Calculated properties

TaGeSi (space group P3212), V substituting for Ta, 1 in 9 by PET-MAD-S 1.6 (machine-learned potential) => substitution energy 0.25 eV
zinc-blende GaBi, Sn-on-Bi substitution (Sn_Bi), site fraction 1/16 by AM05 (remark: doubtful: it includes the strain energy of another functional's geometry) => substitution energy 0.04 eV
cubic Ba2ZrNbO6 (space group Fm-3m, #225), Sb-on-Nb substitution (Sb_Nb), site fraction 1/4 by PBE => substitution energy 4.63 eV
monoclinic CrAlB3 (space group Cm, #8), Ge-on-B substitution (Ge_B) (site 2 of 3), site fraction 1/18 by r2SCAN (remark: doubtful: it includes the strain energy of another functional's geometry) => substitution energy 1.80 eV
C15 TaCo2 (space group Fd-3m, #227), Pt-on-Co substitution (Pt_Co), site fraction 1/16 by PBE => substitution energy -0.24 eV
rhombohedral ordered Sn0.2Si0.8C (space group R3m, #160), Bi-on-Si substitution (Bi_Si) (site 3 of 4), site fraction 1/16 by r2SCAN+rVV10 (remark: doubtful: it includes the strain energy of another functional's geometry) => substitution energy 5.75 eV
cubic SrTiO3 (space group Pm-3m, #221), Mg-on-Sr substitution (Mg_Sr), site fraction 1/7 by MACE-MPA-0 (machine-learned potential) => substitution energy 3.24 eV
monoclinic B3Al2P5 (space group Cm, #8), Zn-on-Al substitution (Zn_Al) (site 1 of 2), site fraction 1/6 by SevenNet-0 (machine-learned potential) => substitution energy 0.47 eV
tetragonal HfSi4C5 (space group I-4, #82), N-on-C substitution (N_C) (next to 4 Si), site fraction 1/20 by r2SCAN+rVV10 (remark: doubtful: it includes the strain energy of another functional's geometry) => substitution energy -0.60 eV
monoclinic In3AsSb2 (space group Cm, #8), Si-on-Sb substitution (Si_Sb), biaxial ε∥ = +2.25% on (001), doping level 1/10 by PBEsol => substitution energy 1.08 eV
tetragonal MgGeP2 (space group I-42d, #122), Sb-on-Ge substitution (Sb_Ge), site fraction 1/8 by r2SCAN => substitution energy 1.63 eV
trigonal LiCaP (space group P31m, #157), Zn-on-Li substitution (Zn_Li), site fraction 1/9 by SevenNet-l3i5 (machine-learned potential) => substitution energy 0.56 eV